Q: What does r2SCAN+rVV10 give for an isolated slab with 8 metal-atom layers built from bulk ferroelectric Pca21 Hf0.5Zr0.5O2 in the (011) orientation (P_s along c, interleaved Hf and Zr atomic layers, double-sided HCl adsorption, 3 per side per 37 Å² cell) (remark: not checked against measurements; it may have no barrier to the lower form; only metastable)?
A: The mean bond length of Cl bound to 1 cation (at the polarization's negative face) is 2.43 Å, the mean Bader charge of Cl bound to 1 cation (at the polarization's negative face) is -0.61 e, the average bond length of 3-fold coordinated O at the negative polar surface is 2.02 angstrom, the average net Bader charge of O with 3 cation neighbors at the P− surface is -1.26 e, the average M–(μ_2-OH) bond length at the P− surface is 2.11 angstrom and the average Bader charge q_B of OH bridging 2 cations on the negatively polarised face is -0.68 e.

Task: estimate the ωB97M-V/SMD//B3LYP-D4 with 12 explicit outer waters result for the aqueous equilibrium [SiO(OH)3]⁻ + C6H8O7 ⇌ [Si(C6H6O7)(OH)3]⁻ + H2O (ligand, in any protonation state: citrate) (remark: not checked against measurements, and ωB97M-V/SMD's mean absolute error on binding constants is 1.8 log units).
Answer: log K value for the reaction at 25 °C 4.0 and ΔG° of reaction at 25 °C -22.6 kJ mol⁻¹

Task: estimate the transition-state theory on ωB97M-V//r2SCAN+rVV10 result for the reaction SiMe2(nBu)(NMe2) → SiMe2(nBu)* + NMe2* (SiMe2(nBu)(NMe2) = butyl(dimethylamino)dimethylsilane) on amorphous Al2O3 with 7.2 OH per nm² (2.22 nm² cell, gas at 10 Pa) (remark: r2SCAN+rVV10 missed its lab check on sticking probabilities; one patch of a glass that a learned potential made; the product can fall back, so it assumes a further step that takes 1 s; the slab has a lower form; with estimated vibrations).
Answer: common logarithm of the net per-site reaction rate in s⁻¹ at 150 °C, competition from other reactions ignored -18.2, common logarithm of the net per-site reaction rate in s⁻¹ at 250 °C, competition from other reactions ignored -17.8, common logarithm of the net per-site reaction rate in s⁻¹ at 350 °C, competition from other reactions ignored -17.8 and common logarithm of the net per-site reaction rate in s⁻¹ at 450 °C, competition from other reactions ignored -17.8

Q: What does r2SCAN ΔSCF on HSE06 geometries give for a Si atom (bonded to 2 O at 1.61 to 1.63 Å and 2 Si at 2.40 to 2.45 Å; 1.7 Å from the defect's centre; 1.3 Å into the Si from the interface) at a regular Si-Si bond with added S (charge 0; 1.6 Å into the Si from the interface) in a stack of SiO2-covered Si(001) (model #2) (remark: atoms' shifts narrowly missed their lab check; one small model of the interface; the passivant doesn't stay bonded at the defect; the named bond stays whole, and another breaks; the frozen core made Si's shifts 12% too large in test molecules)?
A: The E_B(Si 2p, with defect) − E_B(Si 2p, same atom without defect) is -0.02 eV.